First-principles data

Calculations on NaBa₂MoO₆ [Fm3̄m] with r2SCAN+U yield a highest magnetic moment on any atom of 0.17 Bohr magnetons, a saturation magnetization of 0.08 T, an absolute spin polarisation at the Fermi level of 100 % and an energetic preference for ferromagnetism over the lowest-lying alternative ordering of 12 meV per magnetic atom.